La on Hf's site in HfO2 (space group Pca21) (charge 0, spin 1/2, about C1 symmetry, nucleus: O with 3 Hf at 2.04 to 2.14 Å, 4.55 Å from the atom with the most spin) was studied in DD-PBE0 on HSE06 geometries (remark: a lower, rearranged state exists; the electron may be partly the host's own), where its a_iso(¹⁷O) equals -2.56 MHz, its A_dip(¹⁷O) (A∥ = A_iso + 2A_dip) equals -3.47 MHz, its electric quadrupole interaction constant eQV_zz/h of O-17 equals 1.52 MHz and its local spin population from Voronoi analysis equals 0.019 electrons.

Within r2SCAN on HSE06 geometries, the (C(Al)–Ca(Al)) defect complex in α-aluminium oxide (charge -3, spin 1/2, about C1 symmetry, nucleus: O with 1 C at 1.46 Å and 3 Al at 1.88 to 2.07 Å, 1.46 Å from the atom with the most spin) (remark: in a test radical the isotropic part was over 25% off the all-electron value) is found to have an a_iso(¹⁷O) of -26.7 MHz and an A_dip(¹⁷O) (A∥ = A_iso + 2A_dip) of -9.02 MHz.